DFT results

Compound; System; Method; Remark; Result
α-cristobalite SiO2(101) surface with 4.9 single silanol groups per nm²; "band of the antisymmetric Ta-O stretch of OH bonded to Ta (mixed with the bend of OH bonded to Ta; one mode per cell) at the reacting site before the step Ta-O-H* + HfCl4 → Ta-O-HfCl3* + HCl (earlier: TaCl5 binds at O-H and loses Cl as HCl, then H2O replaces the grafted group's Cl with OH, releasing HCl (four times)), simulation cell of 1.6 nm²"; r2SCAN+rVV10; -; "average interatomic distance in the bonds that stretch 1.982 Å; longitudinal Cartesian force constant between the bonded atoms 14.2 eV/Å²; relative contribution of the named vibration to the band 53 %"
amorphous InGaZnO4 with 6.9 OH/nm²; band of the Ga-O stretch of OH bonded to Ga (2 modes per cell) at the reacting site after the step O-GaMe2* + H2O → O-GaMe(OH)* + CH4 (earlier: GaMe3 binds at O-H and loses Me as CH4), simulation cell of 1.2 nm²; rev-vdW-DF2; "one small patch, and a learned potential made the glass; the product may have lower forms"; average interatomic distance in the bonds that stretch 1.834 Å